Calculated properties

compound  space group  theory  result
MgAg2Ga2  C2/m  r²SCAN  electronic density of states at the Fermi level N(EF) 0.31 per eV per atom
Li3GaH6  P21/c  r²SCAN  enthalpy of formation -0.20 eV/atom
Rb2S3V  Cmcm, No. 63  r2SCAN+rVV10  opposite-spin valence band edge below the VBM 0.50 eV; opposite-spin CBM relative to the overall CBM 0.40 eV
Sm2InGe2  P4/mbm  r²SCAN  B0 71 GPa
K4TlF5  I4/m  HSE06  calculated band gap 5.63 eV
Cd2LaO2Sb2U  P4mm, No. 99  r²SCAN  average volume per atom 22.5 Å3/atom
MnRu  Pm-3m  r²SCAN  magnon band width 228 meV
Ga4Hf2Zr  I4/mmm, No. 139  r²SCAN  density of states at the Fermi level with spin-orbit coupling 0.49 per eV per atom
Ba2O5Zr2  Imma, No. 74  r²SCAN  reflectivity for light of wavelength 450 nm 15 %; reflectivity for light of wavelength 550 nm 14 %; reflectivity for light of wavelength 633 nm 15 %; reflectivity for light of wavelength 650 nm 17 %
BaF4Sr  P4/mmm, No. 123  r²SCAN  electron DOS effective mass 0.59 m0; conduction band effective density of states Nc at room temperature 1.2e+19 per cm³; energy separation between the two lowest conduction bands 0.97 eV; hole mass 3.5 m0; effective hole mass for density of states calculations 11 m0; NV (300 K) 8.8e+20 per cm³
P6Ru7Zr4  Im-3m, No. 229  r²SCAN  partial DOS of Zr 4d states at EF per eV and Zr atom 0.19; partial DOS of Ru 4d states at EF per eV and Ru atom 0.64; partial DOS of P 3p states at EF per eV and P atom 0.059
CV3  Pmmn, No. 59  r²SCAN  Drude plasma frequency 3.33 eV; RMS Fermi velocity 2.94 ×10⁵ m/s; interconnect figure of merit ρλ 13.9 ×10⁻¹⁶ Ω m²; min. plasma freq. 2.60 eV; maximum plasma frequency 4.08 eV; product of resistivity and electron mean free path along the most favourable axis 9.85 ×10⁻¹⁶ Ω m²
SrCa3Mg4Si8O24  P2  r²SCAN  electron mass in a direction 17° away from the perpendicular to the b–c plane 0.42 m0; me*[010] 0.47 m0; electron effective mass in a direction tilted 17 degrees from the c axis 0.48 m0
RuSi  P21/c  r²SCAN  ε″ (interband, 3 eV) 22; ε″ (interband, 5 eV) 10
In5SnBi  P4/mmm  r²SCAN  optical absorption per unit volume of a small spherical particle in water between 400 and 700 nm 7.2 μm²/μm³; optical absorption per unit volume of a small spherical particle in water between 700 and 1350 nm 1.5 μm²/μm³
Ti2Rh  I4/mmm  r²SCAN  ħω_p (intraband, unscreened) 3.99 eV; smallest principal value of unscreened ħω_p 3.24 eV; lowest plasmon energy ħω_pl 10.08 eV; absorptance averaged over the solar spectrum in the opaque limit 39 %; luminous transmittance T_lum for a 10 nm thin film 14 %; hyperbolic window width 0.00 eV